DFT results

La4IrSb in P2_1/m, No. 11
functional: r2SCAN
formation energy per atom: -0.82 eV atom⁻¹

Na3CeSc3Se8 in R-3m, No. 166
functional: r2SCAN+rVV10
formation energy per atom: -1.81 eV atom⁻¹

CoIr5Ga6 in Cmmm, No. 65
functional: r2SCAN
formation energy per atom: -0.40 eV atom⁻¹

Tl3Ca2PaSe6 in C2/m
functional: r2SCAN+rVV10
formation energy per atom: -1.44 eV atom⁻¹

Ca3Cu2Ga3 in Cmcm, No. 63
functional: r2SCAN
formation energy per atom: -0.41 eV atom⁻¹

Ag3V4S8 in Cm, No. 8
functional: r2SCAN
formation energy per atom: -0.87 eV atom⁻¹

Ba3Sr2Ag2 in C2/m, No. 12
functional: r2SCAN
formation energy per atom: -0.14 eV atom⁻¹

Y4Al5Si2 in P2/m, No. 10
functional: r2SCAN
formation energy per atom: -0.56 eV atom⁻¹

K2Pb5Cl12 in C2/m
functional: r2SCAN+rVV10
formation energy per atom: -1.56 eV atom⁻¹

Pt3Ag2 in Cm, No. 8
functional: r2SCAN
formation energy per atom: -0.02 eV atom⁻¹

K2NaCuCl5 in Cmc2_1, No. 36
functional: r2SCAN+U+rVV10
formation energy per atom: -1.69 eV atom⁻¹

AgMnS2 in C2/m
functional: r2SCAN
formation energy per atom: -0.60 eV atom⁻¹